Calculated properties

Crystal; Space group; Case; Theory; Remark; Result
BiInTe; Pnma, orthorhombic; -; DFT-HSE06; doubtful: it includes the strain energy of another functional's geometry; ΔE_f -0.3 eV/atom
AlNiRuNb(100) surface; I4̄m2, tetragonal; 8.0 Å film; r2SCAN+rVV10; -; specific surface energy 2.7 J m-2